Simulation summary

## BaPt<sub>2</sub>CuGa<sub>4</sub> [R-3m, no. 166]
DFT (r2SCAN) results
plasma frequency: 5.37 eV
rms Fermi velocity: 7.33 ×10⁵ m/s
resistivity times mean free path: 13.5 ×10⁻¹⁶ Ω m²
lowest plasma frequency: 2.94 eV
highest plasma frequency: 6.24 eV
resistivity times mean free path along best axis: 10.4 ×10⁻¹⁶ Ω m²

## copper nickel tin selenide (Cu<sub>2</sub>NiSnSe<sub>4</sub>) [P1, no. 1]
DFT (r2SCAN) results
electron effective mass: 4.00 electron masses

## barium cerium niobate (Ba<sub>2</sub>CeNbO<sub>6</sub>) [I4/m, no. 87]
r²SCAN+U results
electrons per atom (filled shells, Ba 5p): 5.9
band centre from the valence band top (filled shells, Ba 5p): -13.81 eV
electrons per atom (filled shells, Ce 5d): 1.2
band centre from the valence band top (filled shells, Ce 5d): -5.15 eV
electrons per atom (filled shells, Ce 4f): 1.3
band centre from the valence band top (filled shells, Ce 4f): -0.48 eV

## Sc<sub>6</sub>Bi<sub>5</sub>Sb [C2/m, no. 12]
r²SCAN+rVV10 results
calculated band gap with spin-orbit coupling: 0.00 eV